First-principles data

According to DFT-PBEsol, monoclinic ScTaO4 in P2_1 has a mean distance from Sc to its 7 nearest neighbours of 2.157 Å. At the DFT-PBE level, monoclinic ScGaTa2O8 in Cm shows a mean distance from Sc to its 7 nearest neighbours of 2.297 Å and a mean distance from Ga to its 7 nearest neighbours of 2.287 Å.